Simulation summary

Compound, Symmetry, System, Theory, Result
pseudowollastonite-type SrGeO3, "C2/c, #15", (10-1)-oriented surface, "HSE06, as a correction to r²SCAN", depth of the HSE06 conduction band minimum below the vacuum level 2.81 eV; ionization energy (HSE06) 8.10 eV
TcTi15S32, "Cm, #8", -, r²SCAN, maximum atomic magnetic moment μ_max 1.82 μB; magnetic polarization J 0.00 T; min(E_non-FM) − EFM -6 meV per magnetic atom